DFT results

Pb3Bi2Te2Se4 (R-3m) was studied in r2SCAN + SOC, where its VB spin splitting equals 0.00 meV, its k-linear spin-splitting coefficient of the valence band equals 0.00 eV Å, its spin splitting of the conduction band equals 0.00 meV and its linear spin-splitting coefficient of the conduction band equals 0.00 eV Å. NaIBr4 (C2/c) was studied in r2SCAN+rVV10, where its mh* (8° from c*) equals 3.1 m₀, its hole mass 8° off the a-axis equals 10 m₀ and its effective hole mass parallel to b equals 12 m₀. Within r²SCAN, Sc8Ag2Sn (C2/m) is found to have a magnetization M of 0.00 μB per atom. Na3BaSr2BiSb2 (Amm2) was studied in r2SCAN+rVV10, where its EFG tensor eigenvalue Vzz for Ba equals 9.63 ×10²¹ V/m², its (Vxx − Vyy)/Vzz at the Ba site equals 0.13, its magnitude of e²qQ/h at the Ba site equals 55.0 MHz, its highest zero-field quadrupole resonance frequency of the Ba nuclei equals 27.6 MHz, its EFG tensor eigenvalue Vzz for Sr equals 5.00 ×10²¹ V/m² and its (Vxx − Vyy)/Vzz at the Sr site equals 0.05. MnRhPtCu (Pmmm) was studied in r²SCAN, where its Mn–Rh nearest-neighbor distance equals 2.63 Å and its Pt–Cu nearest-neighbor distance equals 2.63 Å. Na2HfTeO6 (R-3) was studied in r2SCAN + SOC, where its VB spin splitting equals 0.00 meV, its k-linear spin-splitting coefficient of the valence band equals 0.00 eV Å, its spin splitting of the conduction band equals 0.00 meV and its linear spin-splitting coefficient of the conduction band equals 0.00 eV Å. Within r²SCAN, TaCr3Ga2C2 (P3m1) is found to have a mean Ta Bader volume of 13.8 Å3, a mean Cr Bader volume of 9.8 Å3, a mean Ga Bader volume of 18.2 Å3 and a mean C Bader volume of 10.4 Å3. Within r2SCAN+U, CsMgMoF6 (Imma) is found to have a μ_0M_s of 0.24 T. MgScS2 (R-3m) was studied in r²SCAN, where its formation energy per atom equals -1.81 eV per atom. Sc4GeTe2S (P2/m) was studied in r²SCAN, where its mean Sc Bader volume equals 11.8 Å3, its mean Ge Bader volume equals 31.2 Å3, its mean Te Bader volume equals 36.5 Å3 and its mean S Bader volume equals 27.2 Å3. KCu2H3P2O8F2 (C2/m) was studied in r2SCAN+U, where its P 3p orbital occupancy per atom equals 1.1, its mean energy of the filled phosphorus 3p states measured from the valence band edge equals -5.30 eV, its O 2p orbital occupancy per atom equals 5.1, its mean energy of the filled oxygen 2p states measured from the valence band edge equals -3.30 eV, its F 2p orbital occupancy per atom equals 5.6 and its mean energy of the filled fluorine 2p states measured from the valence band edge equals -5.66 eV. Within r²SCAN, Ag3ZrF8 (Pm-3m) is found to have an imaginary part of the interband dielectric function at 0.5 eV of 2.5, an imaginary part of the interband dielectric function at 0.75 eV of 0.58, an imaginary part of the interband dielectric function at 1 eV of 0.03, an imaginary part of the interband dielectric function at 1.25 eV of 0.13, an imaginary part of the interband dielectric function at 1.5 eV of 0.05 and an imaginary part of the interband dielectric function at 2 eV of 0.00. Within HSE06, Na3US4 (P2/c) is found to have a calculated Eg of 2.52 eV. Na5P3O10 (C2/c) was studied in r²SCAN, where its energy above the convex hull equals 7 meV/atom, its cohesive energy equals 4.86 eV per atom and its mass density equals 2.59 g/cm3. Measurements on Na5P3O10 (phase not stated) find a density of 2.55 g/cm³. Within r2SCAN shifted to the HSE06 gap, BaAlRuO6 (P312) is found to have a long-wavelength limit of the optical refractive index n∞ of 2.42, an ε∞ of 5.87, an index of refraction at 589 nm of 2.70, a double refraction at long wavelengths of 0.094, a 589 nm birefringence of 0.387 and a direct absorption onset at α = 1 μm⁻¹ of 1.83 eV. FeSeS (P21/c) was studied in HSE06, where its calculated minimum vertical gap between the valence and conduction bands equals 2.37 eV and its bandgap calculated with spin–orbit coupling (SOC) equals 1.85 eV.